DFT results

HfNb8Cd9 [Amm2] by r2SCAN -> total magnetic moment per atom 0.0 μ_B/atom
trigonal Pt₃B₈S₁₄ [P3̄] by r2SCAN+rVV10 -> total magnetic moment per atom 0.0 μ_B/atom
tetragonal Co₃P (tricobalt phosphide) [P4/nmm] by PBEsol (remark: the magnetic order is undecided) -> total magnetic moment per atom 0.4 μ_B/atom
cubic Cs₄Pb₃Sn [P4̄3n] by r2SCANh -> total magnetic moment per atom 0.0 μ_B/atom
DyAuAl [Pnma] by r2SCAN (remark: 4f moments left out) -> total magnetic moment per atom 0.0 μ_B/atom
cubic TlLa₆Te₈ [Fm3̄m] by r2SCAN+rVV10 -> total magnetic moment per atom 0.0 μ_B/atom
monoclinic Ni₅Al₆O₁₄ [P2/m] by r2SCAN -> total magnetic moment per atom 0.0 μ_B/atom
hexagonal Rb₂Te₂ [P6₃/mmc] by r2SCAN+rVV10 -> total magnetic moment per atom 0.0 μ_B/atom